First-principles data

oxygen vacancy near the SiO<sub>2</sub>/Si(111) interface, 2.2 Å into the amorphous SiO2 from interface 2, at a site bonded to 2 Si
functional: HSE06 hybrid DFT
remark: one site in one model; the carrier is trapped on other atoms nearby; its rebonding leaves an atom further out short of a bond
Hirshfeld spin population of the most spin-polarized atom, Si, charge state +1: 0.54 Bohr magnetons